Calculated properties

Calculations on a (11-20)-oriented YCaSeS surface (R3m) (slab thickness = 5.9 Å) with r2SCAN yield a workfunction of 2.3 eV.
Calculations on SnRuSc$_{2}$ (P4/mmm) with PBEsol yield a V/N of 19 Å³ per atom.
With r²SCAN+SOC, we obtain for Ga$_{2}$In$_{5}$Sb$_{7}$ (F222) a density of electronic states g(E) within roughly 0.4 eV on either side of the Fermi level of 0.396 states/eV per atom.
With rMS-RPBEl, we obtain for a (110)-oriented GaAu$_{2}$Sb surface (I-42d) (slab thickness = 11.2 Å) a density of electronic states g(E) within roughly 0.2 eV on either side of the Fermi level of 0.393 states/eV per atom.
Calculations on the (110) surface of NbRhCuIn (F-43m) (6.7 Å film) with r²SCAN+rVV10 yield a workfunction of 4.5 eV.
With HSE06, we obtain for a neutral H interstitial in La3GeN (C2/m) (30-atom cell) a density of electronic states g(E) within roughly 0.4 eV on either side of the Fermi level of 0.548 states/eV per atom.
Calculations on a (001) film of Ir$_{3}$FeRu (~10 Å thick, indexed on the ordered crystal's axes, outermost Ir replaced by Co) with BEEF-vdW yield a net magnetic moment μ of 0.6 μB per atom.
Calculations on a (10-11)-oriented Rh$_{6}$Nb$_{7}$ surface (R-3m) (slab thickness = 4.4 Å) with r2SCAN yield a density of electronic states g(E) within roughly 0.2 eV on either side of the Fermi level of 1.325 states/eV per atom.